Crystal & Case & Theory & Remark & Shortest bond length F-Rh (to the surface) [Å] & Longest bond length F-Rh (to the surface) [Å] & Height above the adsorbate-free surface's top heavy atom [Å] \\
\hline
Rh(111) (clean surface) & F atom (bonded to 3 Rh of the surface; one of 2 alike) of the adsorbed product of the step WF5* → WF4* + F* (earlier: WF6 dissociates at its bond to F), surface coverage 1.01 nm⁻² & r2SCAN+rVV10 & the product may have lower forms & 2.20 & 2.24 & 1.6 \\